First-principles data

[PET-OMat-S (machine-learned potential)] Ga3 In9 S1 Se6 Te5 (#157) (remark: doubtful: it includes the strain energy of another functional's geometry): mixing energy relative to In₃GaSe₂S₂ and In₃GaSe₂Te₂ in the P3m1 structure = -1.534 meV atom⁻¹